Simulation summary

Within SevenNet-0 (machine-learned potential), orthorhombic perovskite calcium ruthenium trioxide is found to have an E_form of -1.84 eV atom⁻¹.